Computed values

[PBEsol] NaLiCu2Se2 (space group Immm, No. 71), biaxially strained by +1% in the (001) plane: longest Cu bond length in the first coordination shell = 2.258 angstrom, strain perpendicular to the (001) plane = -0.939 %